Computed values

Crystal & Symmetry & System & Method & Remark & Result \\
\hline
an O vacancy in amorphous In-Zn oxide (In:Zn = 1:1) & - & 162-atom sample no. 4, Fermi level at the conduction band minimum, against ½O2 & DD-PBE0 & a learned potential made the glass; not checked against measurements & formation energy at the most stable site in charge state +2 1.94 eV; formation energy at the most stable site in charge state 0 1.97 eV \\
bare TiN(100) surface & - & surface Ti atom (bonded to 5 N, and to Cl of the adsorbate; 0.1 Å below the adsorbate-free surface's top heavy atom; one of 4 alike) beside intact adsorbed HfCl4, coverage = 0.86/nm2 & PBEsol ΔSCF on r2SCAN+rVV10 geometries & its lab check passed, but had no case like this; its calibration, in a metal, may not carry over & Ti 2p3/2 binding energy (referenced to the Fermi level, calibrated to one measured line) 454.78 eV \\
HfN & Fm$\bar{3}$m & substitutional Mo impurity at the Hf site, rich limits from the elemental reference phases or the onset of spontaneous vacancy formation, neglecting secondary compound phases & RPBE on r2SCAN geometries & not checked against measurements & E$_{sol}$(Mo), Hf-rich, μ_Mo = E$_{bulk}$(Mo) 2.24 eV; E$_{sol}$(Mo), N-rich, μ_Mo = E$_{bulk}$(Mo) 1.47 eV \\
gas-phase dissociation C5F12⁻ (much stretched) → n-C3F7 + C2F5⁻ & - & parent molecule: perfluoropentane & ωB97M-V//ωB97X-D3(BJ) & not checked against measurements & dissociation energy D_0 1.94 eV \\